Relaxed structures from a DFT study of the reaction AsH2C(CH3)3(g) → AsHC(CH3)3* + H* (dissociative adsorption; AsHC(CH3)3 goes to the Ga atom and H to the As atom) at the two atoms of one dimer (bare Ga and bare As) on clean GaAs(001)-c(4×4)α

They can include metastable forms and reference structures, such as a clean host or a free molecule. Learned potentials proposed many of the starting structures, and made any amorphous part.

A slab (As36C4Ga27H23), relaxed in r2SCAN+rVV10 with the first 28 atoms held:
90
Lattice="11.2954 0 0 0 11.2954 0 0 0 30" pbc="T T F"
H 0.589 0.589 6
H 6.237 0.589 6
H 2.235 2.235 6
H 7.882 2.235 6
H 5.058 5.058 6
H 10.706 5.058 6
H 0.589 6.237 6
H 6.237 6.237 6
H 2.235 7.882 6
H 7.882 7.882 6
H 5.058 10.706 6
H 10.706 10.706 6
As 1.412 1.412 6.994
As 7.06 1.412 6.994
As 4.236 4.236 6.994
As 9.883 4.236 6.994
As 1.412 7.06 6.994
As 7.06 7.06 6.994
As 4.236 9.883 6.994
As 9.883 9.883 6.994
Ga 2.824 0 8.406
Ga 8.472 0 8.406
Ga 0 2.824 8.406
Ga 5.648 2.824 8.406
Ga 2.824 5.648 8.406
Ga 8.472 5.648 8.406
Ga 0 8.472 8.406
Ga 5.648 8.472 8.406
As 9.876 1.436 9.814
As 4.233 1.459 9.821
As 1.462 4.232 9.819
As 7.095 4.205 9.812
As 4.203 7.097 9.813
As 9.887 7.106 9.823
As 1.437 9.875 9.815
As 7.105 9.887 9.822
Ga 0.024 0.023 11.221
Ga 5.698 0.054 11.21
Ga 5.615 5.617 11.167
Ga 0.06 5.699 11.206
Ga 2.904 2.903 11.274
Ga 8.553 2.884 11.256
Ga 2.884 8.557 11.261
Ga 8.597 8.599 11.258
As 7.081 7.088 12.44
As 1.461 1.458 12.594
As 10.018 4.243 12.624
As 4.242 10.017 12.639
As 7.128 1.463 12.661
As 1.466 7.129 12.663
As 4.272 4.273 12.76
As 9.97 9.97 12.766
Ga 8.469 5.67 13.806
Ga 5.659 8.456 13.826
Ga 2.837 0.151 14.122
Ga 5.645 2.739 14.135
Ga 0.141 2.835 14.107
Ga 2.741 5.644 14.14
Ga 8.655 0.253 14.165
Ga 0.255 8.657 14.166
As 9.853 7.099 15.247
As 7.097 9.849 15.249
As 7.14 4.348 15.418
As 4.345 7.121 15.455
As 10.171 1.396 15.708
As 4.232 1.46 15.674
As 1.445 4.225 15.656
As 1.401 10.169 15.712
Ga 9.313 3.575 16.112
Ga 3.578 9.305 16.121
Ga 6.467 6.449 16.442
As 10.871 5.409 16.774
As 8.21 8.208 16.764
As 5.411 10.868 16.778
H 3.894 4.231 17.516
H 6.075 2.999 17.956
C 3.699 4.239 18.589
H 3.117 3.338 18.805
H 3.074 5.107 18.818
As 5.991 5.856 18.879
C 5.853 3.022 19.025
H 5.308 2.103 19.258
C 4.988 4.221 19.401
H 6.794 3.005 19.581
H 5.263 6.932 19.645
H 7.217 5.774 19.753
C 4.713 4.256 20.898
H 4.163 3.351 21.175
H 4.102 5.115 21.179
H 5.635 4.278 21.482

A slab (As36C4Ga27H23), relaxed in r2SCAN+rVV10 with the first 28 atoms held:
90
Lattice="11.2954 0 0 0 11.2954 0 0 0 30" pbc="T T F"
H 0.589 0.589 6
H 6.237 0.589 6
H 2.235 2.235 6
H 7.882 2.235 6
H 5.058 5.058 6
H 10.706 5.058 6
H 0.589 6.237 6
H 6.237 6.237 6
H 2.235 7.882 6
H 7.882 7.882 6
H 5.058 10.706 6
H 10.706 10.706 6
As 1.412 1.412 6.994
As 7.06 1.412 6.994
As 4.236 4.236 6.994
As 9.883 4.236 6.994
As 1.412 7.06 6.994
As 7.06 7.06 6.994
As 4.236 9.883 6.994
As 9.883 9.883 6.994
Ga 2.824 0 8.406
Ga 8.472 0 8.406
Ga 0 2.824 8.406
Ga 5.648 2.824 8.406
Ga 2.824 5.648 8.406
Ga 8.472 5.648 8.406
Ga 0 8.472 8.406
Ga 5.648 8.472 8.406
As 9.876 1.435 9.817
As 4.231 1.461 9.819
As 1.461 4.231 9.818
As 7.098 4.201 9.816
As 4.201 7.098 9.815
As 9.887 7.105 9.82
As 1.436 9.876 9.817
As 7.104 9.888 9.818
Ga 0.024 0.024 11.226
Ga 5.696 0.056 11.203
Ga 5.613 5.614 11.165
Ga 0.058 5.697 11.203
Ga 8.598 8.601 11.25
Ga 2.901 2.902 11.273
Ga 8.558 2.88 11.267
Ga 2.881 8.557 11.266
As 7.084 7.091 12.427
As 1.462 1.459 12.602
As 10.03 4.24 12.633
As 4.241 10.027 12.635
As 7.128 1.452 12.662
As 1.453 7.128 12.663
As 4.268 4.268 12.758
As 9.966 9.967 12.766
Ga 8.472 5.675 13.792
Ga 5.669 8.47 13.805
Ga 2.839 0.155 14.132
Ga 5.64 2.727 14.13
Ga 0.158 2.835 14.131
Ga 2.729 5.64 14.131
Ga 8.652 0.241 14.174
Ga 0.243 8.657 14.172
As 9.833 7.096 15.263
As 7.094 9.831 15.271
As 7.137 4.342 15.376
As 4.333 7.134 15.396
As 10.166 1.391 15.715
As 4.236 1.46 15.689
As 1.464 4.234 15.687
As 1.392 10.17 15.713
Ga 9.306 3.574 16.095
Ga 3.567 9.302 16.112
Ga 6.419 6.416 16.419
As 10.857 5.404 16.778
As 8.17 8.163 16.795
As 5.401 10.851 16.789
H 6.753 2.919 17.977
H 4.11 4.972 18.437
As 5.483 5.557 18.631
H 5.273 2.513 18.845
H 8.338 4.74 18.943
C 6.304 2.85 18.97
H 6.847 2.079 19.525
C 6.387 4.168 19.736
H 5.135 6.606 19.658
C 7.834 4.621 19.906
H 7.907 5.569 20.444
H 8.385 3.868 20.477
H 4.632 3.78 20.964
C 5.681 4.06 21.081
H 5.731 4.993 21.645
H 6.168 3.281 21.676

A slab (As36C4Ga27H23), relaxed in r2SCAN+rVV10 with the first 28 atoms held:
90
Lattice="11.2954 0 0 0 11.2954 0 0 0 30" pbc="T T F"
H 0.589 0.589 6
H 6.237 0.589 6
H 2.235 2.235 6
H 7.882 2.235 6
H 5.058 5.058 6
H 10.706 5.058 6
H 0.589 6.237 6
H 6.237 6.237 6
H 2.235 7.882 6
H 7.882 7.882 6
H 5.058 10.706 6
H 10.706 10.706 6
As 1.412 1.412 6.994
As 7.06 1.412 6.994
As 4.236 4.236 6.994
As 9.883 4.236 6.994
As 1.412 7.06 6.994
As 7.06 7.06 6.994
As 4.236 9.883 6.994
As 9.883 9.883 6.994
Ga 2.824 0 8.406
Ga 8.472 0 8.406
Ga 0 2.824 8.406
Ga 5.648 2.824 8.406
Ga 2.824 5.648 8.406
Ga 8.472 5.648 8.406
Ga 0 8.472 8.406
Ga 5.648 8.472 8.406
As 9.876 1.436 9.813
As 4.235 1.457 9.819
As 1.462 4.233 9.822
As 7.096 4.205 9.811
As 4.206 7.096 9.815
As 9.884 7.107 9.823
As 1.435 9.877 9.813
As 7.105 9.885 9.823
Ga 0.031 0.032 11.222
Ga 5.698 0.051 11.209
Ga 5.623 5.62 11.169
Ga 0.047 5.694 11.206
Ga 2.91 2.902 11.272
Ga 8.551 2.88 11.255
Ga 2.877 8.552 11.257
Ga 8.599 8.602 11.263
As 7.096 7.08 12.454
As 1.46 1.474 12.595
As 10.017 4.227 12.629
As 4.229 10.021 12.635
As 7.125 1.46 12.662
As 1.454 7.127 12.657
As 4.284 4.272 12.756
As 9.969 9.984 12.764
Ga 8.484 5.642 13.826
Ga 5.659 8.47 13.808
Ga 2.829 0.167 14.122
Ga 5.647 2.736 14.142
Ga 0.132 2.834 14.128
Ga 2.729 5.627 14.114
Ga 8.674 0.28 14.171
Ga 0.248 8.668 14.155
As 9.864 7.098 15.245
As 7.102 9.858 15.246
As 4.302 7.119 15.442
As 7.171 4.299 15.462
As 10.18 1.42 15.711
As 4.23 1.466 15.684
As 1.465 4.228 15.658
As 1.385 10.178 15.707
Ga 6.501 6.488 16.15
Ga 3.563 9.318 16.09
Ga 9.302 3.568 16.403
As 10.932 5.455 16.776
As 8.194 8.19 16.761
As 5.392 10.849 16.761
H 8.108 0.523 18.063
H 6.193 2.261 18.198
As 8.891 3.268 18.927
C 8.167 0.543 19.153
C 6.292 2.227 19.286
H 9.194 0.307 19.442
H 7.516 11.045 19.532
H 5.603 1.458 19.648
H 10.194 2.997 19.636
C 7.712 1.883 19.724
H 5.966 3.188 19.692
H 8.491 4.491 19.718
C 7.841 1.905 21.241
H 8.859 1.682 21.564
H 7.181 1.141 21.666
H 7.547 2.869 21.661
